First-principles data

| Crystal | Space group | Functional | Result |
|---|---|---|---|
| SrZn2O3 | Immm | r2SCAN meta-GGA | energy of formation -2.1 eV/atom |
| AlN: AlN with 1 C and 3 O added, and 1 Al and 2 N removed, in charge state −1, structure 89249f | - | PBEsol | energy from the start -4.79 eV |